Simulation summary

Compound & Symmetry & System & Theory & Remark & Result \\
\hline
monoclinic As$_2$Se$_3$ & P2$_1$/c & $\mathrm{Au_{i}}$ defect, best-case growth conditions for incorporation, μ_Au = -0.04 eV with the elemental standard state as zero & r²SCAN+rVV10 with HSE06 band edges & a lower state may be missing; an unsure finite-size correction; not checked against measurements & defect formation energy at the valence band maximum (q = +3) -0.33 eV \\
cubic ordered AlSb$_{0.75}$As$_{0.25}$ & P$\bar{4}$3m & $\mathrm{N_{Sb}}$ defect, atomically ordered alloy, growth limit most favourable to defect formation, nitrogen and antimony chemical potentials of -2.87 and 0 eV, respectively, measured from the elements & r²SCAN+rVV10 with HSE06 band edges & the defect may not keep this charge in a larger cell; not checked against measurements & defect formation energy at the valence band maximum (q = -1) 4.45 eV \\
cubic AlSb & F$\bar{4}$3m & $\mathrm{Sc_{Al}}$ defect, under the most favourable growth conditions for the dopant, Δμ_Sc = -2.27 eV and Δμ_Al = -0.48 eV relative to the elemental phases & r²SCAN+rVV10 with HSE06 band edges & not checked against measurements & defect formation energy at the valence band maximum (q = 0) 1.51 eV; defect formation energy at the valence band maximum (q = -1) 3.34 eV; E$_{form}$ (E$_F$ at midgap) 1.51 eV \\
ferroelectric LiNbO$_3$ & R3c & $\mathrm{Au_{Li}}$ defect, under the most favourable growth conditions for the dopant, Δμ_Au = 0 eV and Δμ_Li = -3.24 eV relative to the elemental phases & r²SCAN with HSE06 band edges & an unsure finite-size correction; not checked against measurements & defect formation energy at the valence band maximum (q = +4) -6.34 eV \\
galena (PbS) & Fm-3m & Sc on Pb's site, in the growth that favours it most, with chemical potentials relative to the elements of -3.59 eV for Sc and 0 eV for Pb & r²SCAN+rVV10 with HSE06 band edges & not checked against measurements & defect formation energy at the valence band maximum (q = +1) -0.32 eV; E$_{form}$ (E$_F$ at midgap) 0.08 eV \\
cubic ordered Ga$_{0.875}$Al$_{0.125}$As & F$\bar{4}$3m & $\mathrm{Na_{i}}$ defect, ordered alloy, under the most favorable growth conditions for the defect, Δμ_Na = -0.63 eV relative to the elemental phase & r²SCAN with HSE06 band edges + a hydrogenic model with r²SCAN's band mass & a lower state may be missing; not checked against measurements & defect formation energy at the valence band maximum (q = 0) 1.97 eV \\
cubic ordered In$_{0.25}$Al$_{0.75}$P & P$\bar{4}$3m & $\mathrm{F_{i}}$ defect, ordered alloy, under the most favorable growth conditions for the defect, Δμ_F = -4.67 eV relative to the elemental phase & r²SCAN with HSE06 band edges & a lower state may be missing; not checked against measurements & defect formation energy at the valence band maximum (q = +1) 2.14 eV; defect formation energy at the valence band maximum (q = -1) 3.17 eV; E$_{form}$ (E$_F$ at midgap) 1.97 eV \\
GaAl3P4 & P-43m & Ru on Al's site, an ordered alloy, in the growth that favours it most, with chemical potentials relative to the elements of -0.7 eV for Ru and -0.81 eV for Al & r²SCAN with HSE06 band edges & not checked against measurements & defect formation energy at the valence band maximum (q = +2) 1.65 eV; defect formation energy at the valence band maximum (q = +1) 1.34 eV; defect formation energy at the valence band maximum (q = 0) 2.50 eV; defect formation energy at the valence band maximum (q = -1) 4.34 eV; defect formation energy at the valence band maximum (q = -2) 6.62 eV; E$_{form}$ (E$_F$ at midgap) 2.49 eV \\
tetragonal ordered Ga$_{0.5}$Al$_{0.5}$Sb & P$\bar{4}$m2 & $\mathrm{Gd_{Ga}}$ defect, atomically ordered alloy, growth limit most favourable to defect formation, gadolinium and gallium chemical potentials of -2.44 and -0.03 eV, respectively, measured from the elements & r²SCAN+rVV10 with HSE06 band edges & the guest's 4f shell is frozen; not checked against measurements & defect formation energy at the valence band maximum (q = +2) 2.88 eV; defect formation energy at the valence band maximum (q = 0) 2.26 eV; defect formation energy at the valence band maximum (q = -1) 3.79 eV; defect formation energy at the valence band maximum (q = -2) 5.14 eV; E$_{form}$ (E$_F$ at midgap) 2.26 eV \\
ceria (CeO$_2$) & Fm$\bar{3}$m & $\mathrm{Ni_{Ce}}$ defect, under the most favourable growth conditions for the dopant, Δμ_Ni = -1.31 eV and Δμ_Ce = -8.97 eV relative to the elemental phases & r²SCAN with HSE06 band edges & not checked against measurements & defect formation energy at the valence band maximum (q = -2) 6.87 eV; E$_{form}$ (E$_F$ at midgap) 3.12 eV \\
cubic ordered Ga$_{0.75}$Al$_{0.25}$P & P$\bar{4}$3m & $\mathrm{Ta_{Al}}$ defect, atomically ordered alloy, growth limit most favourable to defect formation, tantalum and aluminum chemical potentials of -1.85 and -1.29 eV, respectively, measured from the elements & r²SCAN with HSE06 band edges & not checked against measurements & defect formation energy at the valence band maximum (q = +2) 1.58 eV; defect formation energy at the valence band maximum (q = +1) 2.06 eV; defect formation energy at the valence band maximum (q = 0) 3.01 eV; defect formation energy at the valence band maximum (q = -1) 5.23 eV; E$_{form}$ (E$_F$ at midgap) 3.01 eV \\
rhombohedral LaAlO$_3$ & R$\bar{3}$c & $\mathrm{Pb_{Al}}$ defect, under the most favourable growth conditions for the dopant, Δμ_Pb = -1.48 eV and Δμ_Al = -7.22 eV relative to the elemental phases & r²SCAN with HSE06 band edges & not checked against measurements & defect formation energy at the valence band maximum (q = +1) 0.49 eV; defect formation energy at the valence band maximum (q = 0) 4.77 eV; defect formation energy at the valence band maximum (q = -1) 8.31 eV; E$_{form}$ (E$_F$ at midgap) 3.15 eV \\
ordered Hf$_{0.5}$Zr$_{0.5}$O$_2$ & Cmmm & $\mathrm{Ar_{i}}$ defect, best-case growth conditions for incorporation, μ_Ar = 0 eV with the elemental standard state as zero & r²SCAN with HSE06 band edges & a lower state may be missing; not checked against measurements & defect formation energy at the valence band maximum (q = +1) 5.04 eV; defect formation energy at the valence band maximum (q = 0) 6.18 eV; E$_{form}$ (E$_F$ at midgap) 6.18 eV \\
paraguanajuatite (Bi$_2$Se$_3$) & - & $\mathrm{Zn_{Bi}}$ defect, under the most favourable growth conditions for the dopant, Δμ_Zn = -1.66 eV and Δμ_Bi = -1.09 eV relative to the elemental phases & r²SCAN+rVV10 with HSE06 band edges + a hydrogenic model with r²SCAN's band mass & not checked against measurements & defect formation energy at the valence band maximum (q = 0) 1.03 eV \\
2H-WSe$_2$ & P6$_3$/mmc & $\mathrm{Ce_{W}}$ defect, chemical potentials referenced to the elemental phases & HSE & a hybrid suits this metal reservoir poorly; not checked against measurements & defect formation energy at the valence band maximum (q = -1) -0.02 eV \\